First-principles data

| Formula | System | Theory | Remark | Initial-state O 1s core-level binding energy shift relative to the O average in the defect-free film [eV] | ΔE<sub>B</sub>(O 1s, initial state) with respect to the same site in the defect-free cell [eV] |
|---|---|---|---|---|---|
| InGaZnO<sub>4</sub> quenched into the amorphous state at 3 K ps⁻¹ | O atom (neighbours Zn at 1.91 Å (which has 4 O), Zn at 1.93 Å (5 O), In at 2.10 Å (5 O); 3.64 Å from the defect) at an O vacancy holding one H (charge +1; as H on metal; the missing O was bonded to 2 In, 1 Ga and 1 Zn; nearest metals In at 2.1 Å, Zn at 2.2 Å, Ga at 2.2 Å, In at 2.8 Å and Ga at 3.3 Å) | r2SCAN meta-GGA | not checked against measurements; a learned potential made the glass; includes a lasting rearrangement of the glass; without the cell's charged background, about 0.2 eV higher per unit of positive charge; with the core hole its sign may differ | -0.97 | -0.77 |